According to r2SCAN, ScB3O6 [C2] has an a-axis electron effective mass of 1.7 mₑ and an effective mass of electrons along the crystallographic b axis of 2.1 mₑ.
According to r2SCAN+rVV10, Tl$_4$CeY$_3$S$_8$ [R$\bar{3}$m, #166] has a conduction-band effective mass parallel to the ab plane of 1.7 mₑ and an electron effective mass m$_e$* along the c direction of 0.85 mₑ.
According to r2SCAN+rVV10, C$_{18}$H$_{14}$BrNO$_2$S [P$\bar{1}$, #2] has an electron effective mass at 4° from the a axis of 8.9 mₑ and a m$_e$* (13° from c*) of 35 mₑ.
According to r2SCAN+rVV10, Bi$_3$SeCl$_7$ [P3m1, #156] has a conduction-band effective mass parallel to the ab plane of 0.39 mₑ and an electron effective mass m$_e$* along the c direction of 5.3 mₑ.
According to r2SCAN, Cu5O2(SeO3)2Cl2 [P21/c] has an effective mass of electrons along the crystallographic b axis of 11 mₑ and an effective mass of electrons at an angle of 5° to the crystallographic c axis of 12 mₑ.
At the r2SCAN+rVV10 level, YBiO$_2$I$_2$ [P4mm, #99] shows a conduction-band effective mass parallel to the ab plane of 0.22 mₑ and an electron effective mass m$_e$* along the c direction of 0.60 mₑ.
According to r2SCAN, CsCaP3O9 [Pnma] has an effective mass of electrons along the crystallographic b axis of 0.55 mₑ, an electron effective mass m$_e$* along the c direction of 0.57 mₑ and an a-axis electron effective mass of 0.57 mₑ.
At the r2SCAN+rVV10 level, C$_{10}$H$_{14}$CoN$_4$O$_8$ [P$\bar{1}$, #2] shows an electron effective mass at 6° from the a axis of 1.1 mₑ, a m$_e$* (8° from c*) of 1.8 mₑ and a m$_e$* at 15° from the (010) plane normal of 11 mₑ.
At the r2SCAN level, KAsP$_2$O$_8$ [R$\bar{3}$, #148] shows a conduction-band effective mass parallel to the ab plane of 1.2 mₑ and an electron effective mass m$_e$* along the c direction of 1.7 mₑ.
At the r2SCAN+rVV10 level, C$_3$H$_6$BiI$_2$NS$_2$ [C2/c, #15] shows an effective mass of electrons at an angle of 17° to the crystallographic c axis of 0.97 mₑ, an effective mass of conduction electrons along a direction inclined 17° to the reciprocal lattice vector a* of 5.3 mₑ and an effective mass of electrons along the crystallographic b axis of 5.8 mₑ.
At the r2SCAN level, Gd$_5$O$_4$(TeO$_3$)$_2$Br$_3$ [C2/m, #12] shows an effective mass of electrons along the crystallographic b axis of 0.52 mₑ, a m$_e$* (6° from c*) of 5.8 mₑ and an electron effective mass at 6° from the a axis of 46 mₑ.
At the r2SCAN+rVV10 level, C$_8$H$_{12}$Cd$_2$O$_{11}$ [P$\bar{1}$, #2] shows a conduction-band effective mass at 10° to the b direction of 3.9 mₑ, an effective mass of conduction electrons along a direction inclined 28° to the reciprocal lattice vector a* of 9.7 mₑ and a m$_e$* (10° from [1$\bar{1}$1]) of 15 mₑ.
At the r2SCAN level, MnV$_2$Se$_2$S$_2$ [C2/m, #12] shows an effective mass of electrons at an angle of 2° to the crystallographic c axis of 0.88 mₑ, an effective mass of conduction electrons along a direction inclined 2° to the reciprocal lattice vector a* of 2.1 mₑ and an effective mass of electrons along the crystallographic b axis of 5.8 mₑ.
At the r2SCAN+rVV10 level, SnClF (stannous chlorofluoride) [Pnma, #62] shows an a-axis electron effective mass of 0.51 mₑ, an effective mass of electrons along the crystallographic b axis of 0.52 mₑ and an electron effective mass m$_e$* along the c direction of 0.87 mₑ.
At the r2SCAN+U level, Gd3MoO7 [P212121] shows an effective mass of electrons along the crystallographic b axis of 2.8 mₑ, an electron effective mass m$_e$* along the c direction of 23 mₑ and an a-axis electron effective mass of 50 mₑ.
At the r2SCAN level, KBS4O12Cl4 [Cc] shows an effective mass of conduction electrons along a direction inclined 18° to the reciprocal lattice vector a* of 1.1 mₑ, an effective mass of electrons at an angle of 18° to the crystallographic c axis of 11 mₑ and an effective mass of electrons along the crystallographic b axis of 13 mₑ.